| Compound | Space group | System | measured | Method | Result |
|---|---|---|---|---|---|
| LiNbIrAl | #111 | biaxial ε∥ = +1.6%, (100) plane | - | MN15-L | calculated bandgap energy 0.00 eV |
| Ba2CoOsO6 | Fm-3m | - | - | SevenNet-0 (machine-learned potential) | lowest q = 0 optical phonon frequency ν_opt (minus sign if imaginary) 96.29 1/cm |
| Pt3NiTe8 | R-3m | - | - | rev-vdW-DF2 | ΔHf -0.29 eV/atom |
| Sn2Te | #194 | - | - | r²SCAN | mean atomic volume 30.1 Å³/atom |
| Ca2Au2Cu3 | C2/m | - | - | GGA-PBEsol | ΔHf -0.35 eV/atom |
| BaMgCu | P4/nmm | +2% biaxial strain in the (001) plane, other dimensions held | - | r²SCAN | N(E) within ~0.2 eV of EF 0.781 states/eV per atom; average of the two in-plane principal stresses (tension taken as positive) 0.797 GPa |
| Rb2Sc2Bi2S | #139 | - | - | HSE | N(E) within ~0.2 eV of EF 0.121 states/eV per atom |
| cubic TiC | - | +1% uniaxial deformation along [110] | unstrained TiC (Fm-3m): density = 4.92 g/cm³ (298 K) | r²SCAN | theoretical density 4.861 g/cc; nearest-neighbor distance averaged over all atoms 2.162 Å; d_min(C–first shell) 2.162 Å; maximum distance from C to its first-shell neighbors 2.175 Å; average lateral strain -0.212 % |
| HfS2 | #29 | - | - | TPSS | ΔHf -1.49 eV/atom |
| Ni3Au2Zn3 | #115 | uniaxially strained by +1.5% along [001], zero transverse strain | - | WC | N(E) within ~0.2 eV of EF 0.425 states/eV per atom |
| KNaBeGeCl6 | #146 | - | - | HSE | calculated bandgap energy 5.34 eV |
| Pb3HfMn2O9 | #164 | - | - | HSE | calculated direct band gap 2.352 eV; largest local magnetic moment (spin contribution) 2.874 μB |